Computed values

When the (010) surface plane of CoMnS3 (P21/m, #11) (thickness t = 9.8 Å) is calculated with HISS (remark: doubtful: it includes the strain energy of another functional's geometry), the surface energy is 1.65 J/m2. When the (110) surface of Cs2TlRuF6 (Fm-3m) (9.8 Å film) is calculated with DFT (r2SCAN), the surface energy is 0.18 J/m2. When the (010) surface plane of Hf3TaNb2C6 (C2/m, #12) (thickness t = 4.8 Å) is calculated with r2SCAN+SOC (remark: doubtful: it includes the strain energy of another functional's geometry), the surface energy is 3.66 J/m2. We ran DFT (PBEsol) on the (0001) surface plane of Rh2Al3 (P-3m1, #164) (thickness t = 10.2 Å) and found that its surface energy is 1.64 J/m2. We ran PET-OMAD-S (machine-learned potential) on the (001) surface of Ta6WMo5 (Immm) (6.8 Å film) and found that its surface energy is 2.93 J/m2. We ran DFT (LDA) on the (100) surface plane of Au2Ag3In2 (C2/m, #12) (thickness t = 9.6 Å) (remark: doubtful: it includes the strain energy of another functional's geometry) and found that its surface energy is 1.05 J/m2. When the (110) surface plane of CaInAs (P4/nmm, #129) (thickness t = 11.7 Å) is calculated with hybrid DFT (HSE06) (remark: doubtful: it includes the strain energy of another functional's geometry), the surface energy is 0.39 J/m2. We ran DFT (PBEsol) on the (100) surface of Ba3GeO (Pnma) (7.5 Å film) and found that its surface energy is 0.39 J/m2. When the (10-10) surface plane of Ti2Si (P-62m, #189) (thickness t = 11.8 Å) is calculated with GAM (remark: doubtful: it includes the strain energy of another functional's geometry), the surface energy is 2.82 J/m2. We ran PET-OMat-S (machine-learned potential) on the (110) surface plane of SnSe (I4/mmm, #139) (thickness t = 9.1 Å) and found that its surface energy is 0.16 J/m2. When the (110) surface plane of TiTaWAl (P4mm, #99) (thickness t = 11.5 Å) is calculated with WC (remark: doubtful: it includes the strain energy of another functional's geometry), the surface energy is 2.46 J/m2. We ran PET-OMAD-S (machine-learned potential) on the (100) surface plane of MgSO4 (I-4, #82) (thickness t = 5.2 Å) and found that its surface energy is 0.28 J/m2.